Task: estimate the r2SCAN result for ScGaO3 [Cmcm] (remark: doubtful: it includes the strain energy of another functional's geometry).
Answer: ΔE_f -2.92 eV atom⁻¹

Q: What does vdW-DF-cx give for BaLaMn2S5 [P4/mmm] (+1.5% biaxial strain in the (001) plane, other dimensions held)?
A: The DOS near E_F (about ±0.2 eV) is 0.297 states/eV per atom, the spin polarisation in the vicinity of the Fermi level is 11.96 % and the maximum local spin moment is 3.940 μ_B.